Within BLYP, a (10-10)-oriented β-Be3N2 surface (thickness t = 7.4 Å) (remark: doubtful: it includes the strain energy of another functional's geometry) is found to have a specific surface energy of 1.34 J/m2.